Simulation summary

Q: What does PET-OMat-S (machine-learned potential) give for the (11-20) facet of Au2NiSb6 [P-31m, #162] (6.8-Å-thick slab)?
A: The surface energy per unit area is 0.5 J/m².

Task: estimate the GGA-PBEsol result for the (001) facet of AlLaGe2 [Cmcm, #63] (9.4-Å-thick slab).
Answer: surface energy per unit area 0.6 J/m²

Q: What does GGA-PBEsol give for the (010) facet of Co2IrW [Cmcm, #63] (8.9-Å-thick slab)?
A: The surface energy per unit area is 3.5 J/m².

Task: estimate the GGA-PBEsol result for the (100) facet of AuCoBaP [P4/nmm, #129] (7.6-Å-thick slab).
Answer: surface energy per unit area 0.9 J/m²

Task: estimate the r2SCAN+SOC result for the (100) facet of V7Ge [I4/mmm, #139] (10.5-Å-thick slab) (remark: doubtful: it includes the strain energy of another functional's geometry).
Answer: surface energy per unit area 2.5 J/m²

Q: What does GGA-PBEsol give for the (010) facet of Ga2InSc2N5 [C2/m, #12] (9.0-Å-thick slab)?
A: The surface energy per unit area is 1.0 J/m².

Q: What does GGA-PBEsol give for the (110) facet of ZnLaCa [I4mm, #107] (10.2-Å-thick slab)?
A: The surface energy per unit area is 0.8 J/m².

Q: What does HSE give for the (100) facet of Au3Pt [I4/mmm, #139] (8.2-Å-thick slab) (remark: doubtful: it includes the strain energy of another functional's geometry)?
A: The surface energy per unit area is 1.2 J/m².

Task: estimate the DFT-LDA result for the (11-20) facet of Sn6Cu3AuCo2 [P312, #149] (3.5-Å-thick slab) (remark: doubtful: it includes the strain energy of another functional's geometry).
Answer: surface energy per unit area 1.1 J/m²

Task: estimate the TM result for the (001) facet of FePSe [P2_1/c, #14] (5.3-Å-thick slab) (remark: doubtful: it includes the strain energy of another functional's geometry).
Answer: surface energy per unit area 1.0 J/m²

Q: What does vdW-DF2 give for the (10-10) facet of Sn3Mg6Sr2 [P-62m, #189] (7.5-Å-thick slab) (remark: doubtful: it includes the strain energy of another functional's geometry)?
A: The surface energy per unit area is 0.6 J/m².

Q: What does GGA-PBEsol give for the (110) facet of InMnHf2 [P4/mmm, #123] (6.6-Å-thick slab)?
A: The surface energy per unit area is 1.9 J/m².

Task: estimate the HSE result for the (101) facet of Cu4Pt5Mo [P4/mmm, #123] (5.4-Å-thick slab) (remark: doubtful: it includes the strain energy of another functional's geometry).
Answer: surface energy per unit area 1.9 J/m²

Q: What does GGA-PBEsol give for the (110) facet of Pd5HfSc4 [P4/mmm, #123] (9.2-Å-thick slab)?
A: The surface energy per unit area is 1.4 J/m².

Task: estimate the r2SCAN+rVV10 result for the (010) facet of Ge3SSeTe [Cm, #8] (7.9-Å-thick slab) (remark: doubtful: it includes the strain energy of another functional's geometry).
Answer: surface energy per unit area 0.3 J/m²

Q: What does r2SCAN+SOC give for the (010) facet of Pd3La3Ge [Imm2, #44] (6.5-Å-thick slab) (remark: doubtful: it includes the strain energy of another functional's geometry)?
A: The surface energy per unit area is 1.1 J/m².